Calculated properties

bare Co(0001) slab, surface Co atom (bonded to 9 Co, and to C of the adsorbate; level with the adsorbate-free surface's top heavy atom; one of 2 alike) beside intact adsorbed C2H4, adsorbate coverage of 1.19 per nm² | PBEsol ΔSCF on r²SCAN+rVV10 geometries (remark: about the mean of a spin-split line) | ΔBE(Co 2p3/2) vs. the substrate peak: -0.15 eV